Calculated properties

Mn2RuO6 [P42/mnm] by r2SCAN meta-GGA → formation energy -1.7 eV per atom
AgFKNO3 [P212121] by r2SCAN meta-GGA → formation energy -1.1 eV per atom
AlCdF7Sr [Pbca] by r2SCAN+rVV10 → formation energy -3.6 eV per atom
AgC16Ga8Sc48Zn7 [Fm-3m] by r2SCAN meta-GGA → formation energy -0.6 eV per atom